WMoNiAl (space group F-43m) was studied in HISS, where its electronic density of states near the Fermi level (within about 0.2 eV) equals 0.585 states/eV per atom and its Fermi velocity averaged over the Fermi surface equals 4.035 10⁵ m/s.

Within rVV10, AuGaSSe (space group #186) (on the lattice of InGaSSe) is found to have an electronic density of states near the Fermi level (within about 0.2 eV) of 0.767 states/eV per atom.

Within rev-vdW-DF2, W4C3 (space group #139) is found to have an electronic density of states near the Fermi level (within about 0.2 eV) of 0.397 states/eV per atom.

Within PBEsol+D3(BJ), Sr2BaAl (space group #99) is found to have an electronic density of states near the Fermi level (within about 0.2 eV) of 0.936 states/eV per atom and a Fermi velocity averaged over the Fermi surface of 2.597 10⁵ m/s.

Within LDA, BaMgAu2 (space group R-3m) is found to have an electronic density of states near the Fermi level (within about 0.2 eV) of 0.473 states/eV per atom and a Fermi velocity averaged over the Fermi surface of 6.043 10⁵ m/s.

Within r2SCAN, Sc2ZnC (space group #194) is found to have an electronic density of states near the Fermi level (within about 0.2 eV) of 0.850 states/eV per atom.

PtCoO2 (space group R-3m) (-1.2% biaxial strain in the (0001) plane) was studied in HSE06, where its electronic density of states near the Fermi level (within about 0.2 eV) equals 0.057 states/eV per atom, its strain energy equals 4.877 meV per atom and its mean in-plane normal stress in the tension-positive convention equals -6.501 GPa.

TaZrCN (space group R3m) was studied in r2SCAN+SOC, where its electronic density of states near the Fermi level (within about 0.2 eV) equals 0.291 states/eV per atom and its Fermi velocity averaged over the Fermi surface equals 7.531 10⁵ m/s.

Within PBEsol, Ga2NP (space group #160) (-2% uniaxial strain along [1-100]) is found to have an electronic density of states near the Fermi level (within about 0.2 eV) of 0.076 states/eV per atom, an orientationally averaged unscreened plasma frequency of 1.736 eV, a ρ0λ averaged over transport directions of 82.19 10⁻¹⁶ Ω m², a strain energy of 2.722 meV per atom and an axial stress under uniaxial loading (tensile positive) of -2.851 GPa.

Within r2SCAN+SOC, RhPt5 (space group #12) is found to have an electronic density of states near the Fermi level (within about 0.2 eV) of 1.685 states/eV per atom.

LaIrGe2Si (space group #107) was studied in optB88-vdW, where its electronic density of states near the Fermi level (within about 0.2 eV) equals 0.339 states/eV per atom.

Ti4MoWC4 (space group #6) (+0.75% biaxial strain in the (001) plane) was studied in r2SCAN, where its electronic density of states near the Fermi level (within about 0.2 eV) equals 0.291 states/eV per atom, its strain energy equals 2.049 meV per atom and its mean in-plane normal stress in the tension-positive convention equals 3.525 GPa.